DFT results

lithium thiogallate (space group Pna21) / DFT (r2SCAN) / modulus of rigidity: 24.2 GPa / E-modulus: 62.0 GPa / Poisson's ratio ν: 0.28 / theoretical density: 2.91 g cm⁻³ / bulk modulus: 47.2 GPa / elastic anisotropy (universal index): 0.22 [experiment: density = 2.94 g/cm³ (calculated X-ray density)]
C12H12N2Te2 (space group P-1) / r2SCAN+rVV10 / modulus of rigidity: 5.7 GPa / E-modulus: 14.6 GPa / Poisson's ratio ν: 0.28 / theoretical density: 2.33 g cm⁻³ / bulk modulus: 10.6 GPa / elastic anisotropy (universal index): 2.4